compound; symmetry; case; functional; remark; result
MgZn₇Se₈; No. 216; titanium interstitial, ordered alloy; DD-RSH-CAM; "a lower state may be missing; less sure for a partly filled d or f shell; this method missed its lab check"; "charge-state transition level (2+/+) referenced to the VBM 2.22 eV; charge-state transition level (2+/+) under the CBM 0.98 eV"
luzonite Ga3AlAs4; P-43m; Sr on Al's site, an ordered alloy; HSE06; "a lower state may be missing; not checked against measurements"; "charge-state transition level (0/−) referenced to the VBM 0.44 eV; charge-state transition level (0/−) under the CBM 1.23 eV"
rutile GeO₂; No. 136; iridium on the germanium site, spin state with total moment 2 μB for defect charge +1 and 1 μB for defect charge 0; HISS; this method missed its lab check; "charge-state transition level (+/0) referenced to the VBM 1.81 eV; charge-state transition level (+/0) under the CBM 3.23 eV"
AlN; -; pair made of a hydrogen interstitial and boron on the aluminum site, total magnetization (μB): 1 for q = 0, 0 for q = -1, metastable minimum for q = 0; HISS; "one charge is never the lowest (negative U); this method missed its lab check"; "charge-state transition level (0/−) referenced to the VBM 2.41 eV; charge-state transition level (0/−) under the CBM 4.20 eV"